DFT results

Task: estimate the anisotropic Eliashberg theory in PBEsol result for HgSb2 (P-3m1, No. 164).
Answer: superconducting critical temperature T_c (anisotropic Migdal–Eliashberg) 2.0 K